DFT results

1. rhombohedral HfSiC2 (R3m): PET-OMat-S (machine-learned potential) (remark: doubtful: the cell is unstable against strain in DFT) elastic constant C44 20.23 GPa, Poisson's ratio (Hill) 0.350
2. orthorhombic MoWSSe3 (Pmn21), (010) in-plane biaxial strain of +1%: GFN1-xTB (tight binding) electron band mass 0.79 mₑ
3. Zr3Si3N8 (C2): HSE06@PBE calculated band gap 2.85 eV
4. zinc blende ZnS: GW (G0W0@PBE) calculated direct gap Eg,dir 3.132 eV; vs measured: band gap = 3.68 eV (cubic, 298 K)